First-principles data

- L12 GaFe₃ (No. 221), Ir-for-Ga substitution, 1/8 substitution: PBEsol+DMFT maximum PM-phase persistent d-shell moment 1.827 μ_B, largest instantaneous d-electron local moment 2.352 μ_B
- Ni₃IrSe₈ (No. 164), 2D form, 1L: PBEsol+DMFT maximum PM-phase persistent d-shell moment 0.032 μ_B, largest instantaneous d-electron local moment 1.086 μ_B, mass enhancement factor 1.022
- Pt₄VSSe₉ (No. 156), neutral Pt antisite on the Se site (site 9 of 9), 45 atoms per supercell: PBEsol+DMFT maximum PM-phase persistent d-shell moment 1.537 μ_B, largest instantaneous d-electron local moment 2.222 μ_B
- D019 InTi₃ (No. 194): PBEsol+DMFT maximum PM-phase persistent d-shell moment 0.240 μ_B, largest instantaneous d-electron local moment 1.693 μ_B
- Ni₅SiSeS (No. 63): PBEsol+DMFT maximum PM-phase persistent d-shell moment 0.084 μ_B, largest instantaneous d-electron local moment 1.025 μ_B, mass enhancement factor 1.323
- RuMn₂C₆N₆ (No. 162), neutral N vacancy, 30 atoms per supercell: PBEsol+DMFT maximum PM-phase persistent d-shell moment 4.782 μ_B, largest instantaneous d-electron local moment 4.806 μ_B
- WC-type MoN: PBEsol+DMFT maximum PM-phase persistent d-shell moment 0.092 μ_B, largest instantaneous d-electron local moment 1.697 μ_B
- MnBaAs₂O₈ (No. 12), neutral interstitial H atom, 36 atoms per supercell: PBEsol+DMFT (remark: not the ground state) maximum PM-phase persistent d-shell moment 3.865 μ_B, largest instantaneous d-electron local moment 3.952 μ_B
- InAlFe₄Ti₆ (No. 139): PBEsol+DMFT maximum PM-phase persistent d-shell moment 0.169 μ_B, largest instantaneous d-electron local moment 1.686 μ_B, mass enhancement factor 1.233
- ScZnRhO4 (Imma), neutral Zn vacancy, 28-atom cell: PBEsol+DMFT maximum PM-phase persistent d-shell moment 0.603 μ_B, largest instantaneous d-electron local moment 1.399 μ_B
- PtSnTi₂Se₈ (No. 12), 2D form, 2 layers thick: PBEsol+DMFT maximum PM-phase persistent d-shell moment 0.040 μ_B, largest instantaneous d-electron local moment 1.477 μ_B
- ZrS₂, vanadium-for-Zr substitution in a sheet, 25% V doping: PBEsol+DMFT maximum PM-phase persistent d-shell moment 1.060 μ_B, largest instantaneous d-electron local moment 1.868 μ_B
- ZnCoFe (No. 107): PBEsol+DMFT maximum PM-phase persistent d-shell moment 2.141 μ_B, largest instantaneous d-electron local moment 2.482 μ_B
- Ni₂Pd₂Pt₆CoMn (No. 6): PBEsol+DMFT maximum PM-phase persistent d-shell moment 3.806 μ_B, largest instantaneous d-electron local moment 3.931 μ_B
- AuFe₄V (No. 216): PBEsol+DMFT maximum PM-phase persistent d-shell moment 1.218 μ_B, largest instantaneous d-electron local moment 2.100 μ_B
- CuLaBaO₄ (No. 107): PBEsol+DMFT maximum PM-phase persistent d-shell moment 0.178 μ_B, largest instantaneous d-electron local moment 0.934 μ_B
- Sb₂CrS₆ (No. 12): PBEsol+DMFT maximum PM-phase persistent d-shell moment 2.869 μ_B, largest instantaneous d-electron local moment 3.153 μ_B
- MoTa₃Si₂ (No. 42), (110) face, film thickness 4.3 Å: PBEsol+DMFT maximum PM-phase persistent d-shell moment 0.073 μ_B, largest instantaneous d-electron local moment 1.729 μ_B, mass enhancement factor 1.022
- Al₂Ir₂FeMnHf₂ (No. 115), Zn-for-Mn substitution, 1/4 substitution: PBEsol+DMFT maximum PM-phase persistent d-shell moment 2.665 μ_B, largest instantaneous d-electron local moment 3.010 μ_B
- VTa₅CN₅ (No. 156), neutral vanadium vacancy, 48 atoms per supercell: PBEsol+DMFT maximum PM-phase persistent d-shell moment 0.497 μ_B, largest instantaneous d-electron local moment 1.744 μ_B
- SnPtTi₆ (No. 200), Au-for-Pt substitution, 1/4 substitution: PBEsol+DMFT maximum PM-phase persistent d-shell moment 0.189 μ_B, largest instantaneous d-electron local moment 1.668 μ_B
- InRhFeHf (No. 216), neutral Rh vacancy, 32 atoms per supercell: PBEsol+DMFT maximum PM-phase persistent d-shell moment 0.872 μ_B, largest instantaneous d-electron local moment 1.903 μ_B
- Cr₃N₂, slab cut parallel to the (0001) plane, thickness ~7 Å, O replacing the outermost N atoms: PBEsol+DMFT maximum PM-phase persistent d-shell moment 0.841 μ_B, largest instantaneous d-electron local moment 2.212 μ_B, mass enhancement factor 1.829
- TiPt2Zn2 (C2/m), (001) surface, 4.4 Å film: PBEsol+DMFT maximum PM-phase persistent d-shell moment 0.240 μ_B, largest instantaneous d-electron local moment 1.582 μ_B, mass enhancement factor 1.143